| formula | symmetry | system | theory | mean atomic volume [Å³/atom] |
|---|---|---|---|---|
| In3BN4 | P-43m, no. 215 | at a pressure of 9 GPa | DFT-PBEsol | 11.8 |